DFT results

When CuAgGa4As2Te4 [C222] is calculated with optPBE-vdW, the volume is 28 Å³ per atom.